Calculated properties

The etch step HCl(g) → Cl (on 3 Au) + H (on 1 Au) (HCl breaking its H-Cl bond) on bare Au(111) (1.16 nm² cell) was studied in r²SCAN+rVV10, where its interatomic Cl-H distance in the activated complex (bond cleaved by the reaction) equals 2.07 Å and its lower-bound estimate of the imaginary harmonic frequency at the transition state equals 326 cm^-1.